Task: estimate the AMSET without the carriers' screening of phonons (r²SCAN's bands fitted to HSE06's, with spin-orbit coupling) result for Mg2BN2Br (space group C2/c).
Answer: fraction of hole scattering due to polar phonons in the pure crystal at 600 K 97 %, AMSET p-type PF_best/PF_worst at 600 K and the optimal doping for the best axis 4.6, peak thermoelectric power factor (PF) for holes along the most favorable axis calculated with AMSET at 600 K 3.3 μW/(cm K²), AMSET electrical conductivity at 600 K for a hole concentration of 10¹⁹ cm⁻³ 1 S/cm and AMSET carrier mobility at a p-type doping level of 10¹⁹ cm⁻³ and T = 600 K 1 cm²/(V s)

Q: What does AMSET without the carriers' screening of phonons (r²SCAN's bands fitted to HSE06's, with spin-orbit coupling) give for HgZn4Se5 (space group R3m)?
A: The fraction of hole scattering due to polar phonons in the pure crystal at 600 K is 93 %, the AMSET p-type PF_best/PF_worst at 600 K and the optimal doping for the best axis is 46.4, the peak thermoelectric power factor (PF) for holes along the most favorable axis calculated with AMSET at 600 K is 3.9 μW/(cm K²), the AMSET electrical conductivity at 600 K for a hole concentration of 10¹⁹ cm⁻³ is 15 S/cm and the AMSET carrier mobility at a p-type doping level of 10¹⁹ cm⁻³ and T = 600 K is 9 cm²/(V s).

Task: estimate the AMSET without the carriers' screening of phonons (r²SCAN's bands fitted to HSE06's, with spin-orbit coupling) result for In2Te2S (space group Imm2).
Answer: fraction of hole scattering due to polar phonons in the pure crystal at 600 K 93 %, AMSET p-type PF_best/PF_worst at 600 K and the optimal doping for the best axis 1.6, peak thermoelectric power factor (PF) for holes along the most favorable axis calculated with AMSET at 600 K 10.2 μW/(cm K²), AMSET electrical conductivity at 600 K for a hole concentration of 10¹⁹ cm⁻³ 20 S/cm and AMSET carrier mobility at a p-type doping level of 10¹⁹ cm⁻³ and T = 600 K 13 cm²/(V s)

Task: estimate the AMSET without the carriers' screening of phonons (r²SCAN's bands fitted to HSE06's, with spin-orbit coupling) result for perovskite CaZrS3 (space group Pnma).
Answer: fraction of hole scattering due to polar phonons in the pure crystal at 600 K 99 %, AMSET p-type PF_best/PF_worst at 600 K and the optimal doping for the best axis 2.3, peak thermoelectric power factor (PF) for holes along the most favorable axis calculated with AMSET at 600 K 6.1 μW/(cm K²), AMSET electrical conductivity at 600 K for a hole concentration of 10¹⁹ cm⁻³ 16 S/cm and AMSET carrier mobility at a p-type doping level of 10¹⁹ cm⁻³ and T = 600 K 10 cm²/(V s)

Q: What does AMSET without the carriers' screening of phonons (r²SCAN's bands fitted to HSE06's, with spin-orbit coupling) give for half-Heusler TaFeSb (space group F-43m)?
A: The fraction of hole scattering due to polar phonons in the pure crystal at 600 K is 93 %, the AMSET p-type PF_best/PF_worst at 600 K and the optimal doping for the best axis is 1.0, the peak thermoelectric power factor (PF) for holes along the most favorable axis calculated with AMSET at 600 K is 82.6 μW/(cm K²), the AMSET electrical conductivity at 600 K for a hole concentration of 10¹⁹ cm⁻³ is 35 S/cm and the AMSET carrier mobility at a p-type doping level of 10¹⁹ cm⁻³ and T = 600 K is 22 cm²/(V s).

Task: estimate the AMSET without the carriers' screening of phonons (r²SCAN's bands fitted to HSE06's, with spin-orbit coupling) result for K2PtO2 (space group Immm).
Answer: fraction of hole scattering due to polar phonons in the pure crystal at 600 K 97 %, AMSET p-type PF_best/PF_worst at 600 K and the optimal doping for the best axis 115.3, peak thermoelectric power factor (PF) for holes along the most favorable axis calculated with AMSET at 600 K 8.8 μW/(cm K²), AMSET electrical conductivity at 600 K for a hole concentration of 10¹⁹ cm⁻³ 1 S/cm and AMSET carrier mobility at a p-type doping level of 10¹⁹ cm⁻³ and T = 600 K 1 cm²/(V s)

Q: What does AMSET without the carriers' screening of phonons (r²SCAN's bands fitted to HSE06's, with spin-orbit coupling) give for Mg4Te3S (space group Pmm2)?
A: The fraction of hole scattering due to polar phonons in the pure crystal at 600 K is 87 %, the AMSET p-type PF_best/PF_worst at 600 K and the optimal doping for the best axis is 20.7, the peak thermoelectric power factor (PF) for holes along the most favorable axis calculated with AMSET at 600 K is 9.0 μW/(cm K²), the AMSET electrical conductivity at 600 K for a hole concentration of 10¹⁹ cm⁻³ is 11 S/cm and the AMSET carrier mobility at a p-type doping level of 10¹⁹ cm⁻³ and T = 600 K is 7 cm²/(V s).

Task: estimate the AMSET without the carriers' screening of phonons (r²SCAN's bands fitted to HSE06's, with spin-orbit coupling) result for BeCdSi2As4 (space group I-4).
Answer: fraction of hole scattering due to polar phonons in the pure crystal at 600 K 88 %, AMSET p-type PF_best/PF_worst at 600 K and the optimal doping for the best axis 1.1, peak thermoelectric power factor (PF) for holes along the most favorable axis calculated with AMSET at 600 K 35.1 μW/(cm K²), AMSET electrical conductivity at 600 K for a hole concentration of 10¹⁹ cm⁻³ 109 S/cm and AMSET carrier mobility at a p-type doping level of 10¹⁹ cm⁻³ and T = 600 K 68 cm²/(V s)

Q: What does AMSET without the carriers' screening of phonons (r²SCAN's bands fitted to HSE06's, with spin-orbit coupling) give for wurtzite-derived orthorhombic ZnSnN2 (space group Pna21)?
A: The fraction of hole scattering due to polar phonons in the pure crystal at 600 K is 90 %, the AMSET p-type PF_best/PF_worst at 600 K and the optimal doping for the best axis is 1.2, the peak thermoelectric power factor (PF) for holes along the most favorable axis calculated with AMSET at 600 K is 19.5 μW/(cm K²), the AMSET electrical conductivity at 600 K for a hole concentration of 10¹⁹ cm⁻³ is 14 S/cm and the AMSET carrier mobility at a p-type doping level of 10¹⁹ cm⁻³ and T = 600 K is 9 cm²/(V s).

Q: What does AMSET without the carriers' screening of phonons (r²SCAN's bands fitted to HSE06's, with spin-orbit coupling) give for Ba3TaAs3O (space group Pnma)?
A: The fraction of hole scattering due to polar phonons in the pure crystal at 600 K is 97 %, the AMSET p-type PF_best/PF_worst at 600 K and the optimal doping for the best axis is 14.6, the peak thermoelectric power factor (PF) for holes along the most favorable axis calculated with AMSET at 600 K is 3.1 μW/(cm K²), the AMSET electrical conductivity at 600 K for a hole concentration of 10¹⁹ cm⁻³ is 7 S/cm and the AMSET carrier mobility at a p-type doping level of 10¹⁹ cm⁻³ and T = 600 K is 5 cm²/(V s).

Q: What does AMSET without the carriers' screening of phonons (r²SCAN's bands fitted to HSE06's, with spin-orbit coupling) give for chalcopyrite AgAlSe2 (space group I-42d)?
A: The fraction of hole scattering due to polar phonons in the pure crystal at 600 K is 92 %, the AMSET p-type PF_best/PF_worst at 600 K and the optimal doping for the best axis is 1.5, the peak thermoelectric power factor (PF) for holes along the most favorable axis calculated with AMSET at 600 K is 12.4 μW/(cm K²), the AMSET electrical conductivity at 600 K for a hole concentration of 10¹⁹ cm⁻³ is 7 S/cm and the AMSET carrier mobility at a p-type doping level of 10¹⁹ cm⁻³ and T = 600 K is 4 cm²/(V s).

Task: estimate the AMSET without the carriers' screening of phonons (r²SCAN's bands fitted to HSE06's, with spin-orbit coupling) result for ZnAlAsS (space group R3m).
Answer: fraction of hole scattering due to polar phonons in the pure crystal at 600 K 92 %, AMSET p-type PF_best/PF_worst at 600 K and the optimal doping for the best axis 21.7, peak thermoelectric power factor (PF) for holes along the most favorable axis calculated with AMSET at 600 K 17.5 μW/(cm K²), AMSET electrical conductivity at 600 K for a hole concentration of 10¹⁹ cm⁻³ 30 S/cm and AMSET carrier mobility at a p-type doping level of 10¹⁹ cm⁻³ and T = 600 K 18 cm²/(V s)